Simulation summary

1. TiTaN2 [P-6m2], at 8 GPa: LDA V/N 9.5 Å³/atom
2. ordered CoGe₀.₅Si₀.₅ [P2₁], +1.5% [100] uniaxial strain: PBE cell length a 4.604 Å, unit cell dimension b 4.517 Å, lattice parameter c 4.530 Å, theoretical density 7.707 g/cm3, average nearest-neighbour interatomic distance 2.346 Å, shortest bond length from Co to its first coordination sphere 2.324 Å
3. Pb₄SnTe₅ [I4/mmm]: PET-MAD-S 1.6 (machine-learned potential) frequency of the lowest Γ-point optical mode (negative values denote imaginary frequencies) -44.82 cm-1
4. Ba2LaNbO6 [C2/m]: PBEsol shortest bond length from Ba to its first coordination sphere 2.689 Å, maximum distance from Ba to its first-shell neighbors 2.810 Å
5. CuMo [P4/mmm]: r²SCAN average DOS within approximately ±0.2 eV of the Fermi level 0.667 states/eV per atom, mean Fermi speed 5.864 10⁵ m/s
6. ordered InP₀.₈As₀.₂ [I4̄m2]: PBE+D4 direction-averaged hole mass m_h (harmonic mean) 0.079 m0
7. BiBr₆Cs₂Cu [P4/mmm], in the unit cell of Cs₂CuBiI₆: PBEsol (remark: doubtful) average DOS within approximately ±0.2 eV of the Fermi level 0.211 states/eV per atom
8. In2Sn [Fm-3m], on the lattice of Mg2Sn: PBEsol (remark: without LO-TO splitting) highest Γ-point phonon frequency 143 cm-1